crystal, space group, case, theory, work function Φ [eV]
(10-10)-oriented Sc2WOs3 surface, P-3m1, -, r²SCAN, 3.35
Pd2Cu, I4/mmm, (105) surface, r²SCAN, 4.97
(11-26)-oriented Y3Ag2Al7 surface, R-3m, -, r²SCAN, 3.84
AcCuAs2, P21/m, (012) surface, r2SCAN+rVV10, 3.91